{"formula": "amorphous Al2O3 with 7.2 OH per nm²", "case": "reaction O-H* + EtI → O-C2H5* + HI (EtI = iodoethane), 1.11 nm² cell, gas at 10 Pa", "xc": "transition-state theory on optB88-vdW//r2SCAN+rVV10", "remark": "r2SCAN+rVV10 missed its lab check on sticking probabilities; one patch of a glass that a learned potential made; other bonds change too; the slab has a lower form", "Arrhenius activation energy of the surface reaction starting from the adsorbed state at 250 °C [eV]": 0.78, "log10 of the rate constant from the adsorbed state in s⁻¹ at 250 °C": 4.5, "log10 k_r (reverse reaction, k_r in s⁻¹) at 250 °C": 11.9, "log10 of the reaction probability at 250 °C": -5.7}
{"formula": "ZrO₂:(Sc,Mo) in the polar Pca2₁ phase, on 6.25% and 3.12% of cation sites respectively", "case": "stress-free, one quasi-random Zr29Sc2MoO64 cell, single domain, axis 1 the long one and 3 along the polarization as counted from fluorite", "xc": "LDA", "remark": "not checked against measurements", "elastic constant C11 [GPa]": 381, "elastic constant C22 [GPa]": 382, "elastic constant C33 [GPa]": 365, "elastic constant C23 [GPa]": 128, "elastic constant C13 [GPa]": 119, "elastic constant C12 [GPa]": 154}
{"formula": "gaseous Ta(SiH3)Cl4", "case": "name: tetrachloro(silyl)tantalum", "xc": "binary-encounter-Bethe (BEB) theory on Hartree-Fock orbitals with an ωB97M-V threshold", "remark": "not checked against measurements; Hartree-Fock's electronic state may differ from DFT's", "electron-impact ionization rate constant (Maxwellian EEDF, T_e = 2 eV) [m³/s]": 3.4e-16, "electron-impact ionization rate constant (Maxwellian EEDF, T_e = 3 eV) [m³/s]": 3.2e-15, "electron-impact ionization rate constant (Maxwellian EEDF, T_e = 5 eV) [m³/s]": 2.4e-14, "electron-impact ionization rate constant (Maxwellian EEDF, T_e = 10 eV) [m³/s]": 1.3e-13}
{"formula": "amorphous-phase InGaZnO₄", "case": "O atom (bonded to 1 In, 1 Ga and 1 Zn; 2.73 Å from the defect) at an O vacancy holding two H (charge +2; as one H on metal and a hydroxyl; the missing O was bonded to 1 In, 1 Ga and 1 Zn; nearest metals Zn at 1.9 Å, Ga at 2.0 Å, In at 2.5 Å, Ga at 2.7 Å and Ga at 3.1 Å)", "xc": "r2SCAN", "remark": "not checked against measurements; a learned potential made the glass; without the cell's charged background, about 0.2 eV higher per unit of positive charge; with the core hole its sign may differ", "O 1s binding energy shift in the initial-state approximation, relative to the O mean in the pristine film [eV]": 0.52, "initial-state O 1s core-level shift (CLS) from the same atom's binding energy in the pristine structure [eV]": 0.23}
{"formula": "lone hafnium atom on a free-standing one-layer 1T-SnS₂ membrane with two S vacancies, one in each face and as near each other as possible", "xc": "rev-vdW-DF2 on r2SCAN+rVV10 geometries", "remark": "the same calculation in r2SCAN+rVV10 missed its lab check", "transition-state energy for penetration relative to the free atom [eV]": -6.13, "energy difference between the penetration transition state and an adatom on the pristine sheet, positive if the transition state is higher [eV]": 0.73}
{"formula": "4H-SiC(0001), with one H on each top Si atom", "case": "etch step (*C)2SiF2 + HF(g) + H2O(g) → (*C)SiF3 + *CH + H2O(g) (HF breaking the Si-C back bond, with H2O as the proton's relay; once the site has reacted with 1 HF), 0.98 nm² cell", "xc": "rev-vdW-DF2//r2SCAN+rVV10", "remark": "not checked against measurements; on the hexagonally stacked one of this polytype's two terraces; other bonds change too", "energy of reaction for infinitely separated reactants and products [eV]": -0.75, "energy of the adsorbed products relative to the separated reactants [eV]": -0.90, "E_des of the gaseous product [eV]": 0.15}
{"formula": "dissociation of adsorbed O₂ into 2 O adatoms on Ru(0001) at a Cp coverage of 1.9 nm⁻²", "case": "1.59 nm² cell", "xc": "RPBE//rev-vdW-DF2", "remark": "the saddle is mainly another motion than the bond's breaking", "reverse E_a relative to isolated adsorbed products [eV]": 3.47}
{"formula": "ZrO₂ in the antipolar Pbca structure with a cation-site C doping level of 6.25%", "case": "stress-free, one quasi-random Zr30C2O64 cell", "xc": "r2SCAN+rVV10", "cell volume normalized per cation site [Å³]": 33.72}
{"formula": "first transition state in the aqueous cleavage of the Ga-P bond of Ga(OH)2(H2O)-PH2 (a cluster model of GaP) by acid hydrolysis with H3O⁺", "case": "2 further explicit waters, etchant at 1 mol/L, hydrolysis; at this point: 3 H transfers", "xc": "ωB97M-V/SMD//B3LYP-D4", "Ga–P(leaving group) Wiberg bond index": 0.81, "IAO charge on the central Ga atom [e]": 1.20, "net atomic charge of the leaving P from IAO population analysis [e]": 0.02}
{"formula": "amorphous In-Zn oxide (In:Zn = 1:5)", "case": "Zn atom (with a share of the trapped electrons; neighbours O at 2.00, 2.00 and 2.04 Å; nearest metal Zn at 2.56 Å; 1.87 Å from the defect) at an O vacancy (charge 0; the missing O was bonded to 4 Zn; nearest metals Zn at 1.7 Å, Zn at 1.9 Å, Zn at 2.1 Å, Zn at 2.8 Å and Zn at 2.9 Å)", "xc": "LAK on r2SCAN geometries", "remark": "such values missed their lab check; a learned potential made the glass; it may ionize in a larger cell", "electric quadrupole interaction constant C_Q(⁶⁷Zn) [MHz]": 17.9, "electric field gradient asymmetry parameter": 0.28}
{"formula": "amorphous SiO2 with 4.1 OH per nm²", "case": "reaction C5H9O2* + H2O → tBuCOOH + OH* at a full inhibitor layer of pivalic acid (bound by tBuCOOH + OH* → C5H9O2* + H2O; 2.8 per nm²), 1.45 nm² cell", "xc": "ωB97M-V//r2SCAN+rVV10", "remark": "r2SCAN+rVV10 missed its lab check on layers' densities and losses; a higher saddle may lie on the way; one patch of a glass that a learned potential made; the slab has a lower form", "activation barrier from the adsorbed state [eV]": 0.93, "apparent activation energy relative to the separated reactants [eV]": 0.44}
{"formula": "a-InGaZnO (In:Ga:Zn = 3:1:1)", "case": "In atom (bonded to 6 O at 2.12 to 2.33 Å), defect-free, quenched sample 1", "xc": "r2SCAN with semicore states", "remark": "such values missed their lab check, which had only other elements; a learned potential made the glass", "¹¹⁵In NQCC (C_Q) [MHz]": 126}
{"formula": "the gas-phase reaction Hf(CH3)2Cp2 → Hf(CH2)Cp2 + CH4", "xc": "optB88-vdW//PBE0-D3(BJ)", "remark": "not checked against measurements", "molar reaction enthalpy at 298 K [kJ mol⁻¹]": 164.1}
{"formula": "hexagonal BN", "case": "Se atom occupying a N lattice site (SeN), with the pure elements as reservoirs", "xc": "HSE06", "remark": "not checked against measurements", "energy of defect formation with the Fermi level at the gap centre [eV]": 6.34, "defect charge state q (E_F at midgap) [e]": 1, "E_f(q = +1, E_F = E_VBM) [eV]": 3.58, "E_f(q = 0, E_F = E_VBM) [eV]": 7.47, "E_f(q = -1, E_F = E_VBM) [eV]": 11.81}
{"formula": "aqueous reaction with reactants H₂O and Te(GeH₃)(GeH₂OH) and products TeH(GeH₃) and GeH₂(OH)₂", "case": "undissociated molecules at 1 mol/L in pure water, no explicit solvent", "xc": "LC-ωPBE-D3(BJ)/SMD//B3LYP-D4", "remark": "checked against only a few measurements", "reaction free energy at 25 °C [kJ mol⁻¹]": 19.8}
{"formula": "gas-phase dissociative electron attachment e⁻ + Mo(NtBu)2Me → Mo(NtBu)Me + NtBu⁻", "xc": "r2SCAN-D4//ωB97X-D3(BJ)", "remark": "not checked against measurements; the double hybrid and the other functionals disagree", "minimum energy thermochemically required for the reaction at 0 K [eV]": 4.45}